* Bi2MnTe4, sheet: PBE+rVV10L+U maximum spin magnetic moment on a single atom 4.493 μB
* CoCl2, sheet: LDA+U maximum spin magnetic moment on a single atom 2.642 μB